First-principles data

tungsten disilicide (I4/mmm, no. 139), vacancy-mediated Pt diffusion, on the W sublattice, in a pair with one W vacancy; PBEsol on r2SCAN geometries (remark: not checked against measurements; an upper bound; activation energies built on it missed their lab check); migration energy in the (001) plane: 6.64 eV; upper limit on the migration energy for diffusion in all three dimensions: 7.60 eV; energy of the highest solute–vacancy exchange transition state above the lowest-energy solute–vacancy pair: 3.05 eV
Cu self-adatom on fcc Cu(111), extended 150-site supercell, bulk-truncated surface; DFT-PBEsol (remark: the same calculation in r2SCAN missed its lab check); energy barrier to migration: 0.05 eV
CuAu-I ordered InGaAs2 (P-4m2), Be migration by the interstitial mechanism, an ordered alloy, path: the lowest for long-range travel within one plane, charge +2; DFT-HSE06 (remark: not checked against measurements); E_mig: 0.97 eV
nickel monoaluminide (Pm-3m, no. 221), vacancy-mediated Li diffusion, on the Al sublattice, in a pair with one Al vacancy; optB86b-vdW on r2SCAN geometries (remark: not checked against measurements; an upper bound; activation energies built on it missed their lab check); activation energy for migration in three dimensions: 1.91 eV; energy of the highest solute–vacancy exchange transition state above the lowest-energy solute–vacancy pair: 1.54 eV